DFT results

PET-OMat-S (machine-learned potential) predicts that an ordered Hf$_{0.2}$Zr$_{0.8}$C(110) slab (I4/mmm) (4.7 Å film) has a surface energy of 1.63 J/m2. HSE06 predicts that Ga-site Li (Li$_{Ga}$) in GaZnMg$_6$ (I4/mmm) (1 in 5) has a D(E) averaged from about 0.4 eV below to about 0.4 eV above E$_F$ of 0.333 states/eV per atom.